{"formula": "bare α-Al2O3(1-102)", "case": "surface Al atom (bonded to 5 O, and to N of the adsorbate; 0.2 Å below the adsorbate-free surface's top heavy atom) beside intact adsorbed aniline, coverage 0.82 per nm²", "xc": "r2SCAN+rVV10", "minimum bond distance r_min(Al–O) [Å]": 1.79, "distance from Al to its farthest bonded O neighbor [Å]": 2.04, "surface–adsorbate Al–N bond length [Å]": 2.06}